Simulation summary

We ran r2SCAN+rVV10 on a surface F atom (bonded to Al; 1.0 Å above the adsorbate-free surface's top heavy atom) beside intact adsorbed BF3 on amorphous Al2O3 with 7.2 F per nm² (coverage 0.90 per nm²) (remark: one small patch, and a learned potential made the glass; the surface is metastable, as it has a lower form; a bond of the surface opens) and found that its F-Al bond distance is 1.64 Å.